{"formula": "HfSnS4", "sg": "P-3m1, no. 164", "xc": "MS0", "remark": "doubtful: it includes the strain energy of another functional's geometry", "E_f [eV atom⁻¹]": -1.0}
{"formula": "Zr2MoWGe4Si4", "sg": "C222, no. 21", "xc": "r2SCAN", "E_f [eV atom⁻¹]": -0.3}